Calculated properties

W2Mo4Co3Ru (space group Amm2) | HSE06 hybrid DFT (remark: doubtful: the cell and its end members may not have kept one structure) | ΔE_mix vs. I4mm WMo2Co2 and I4mm WMo2Ru2: -49.42 meV per atom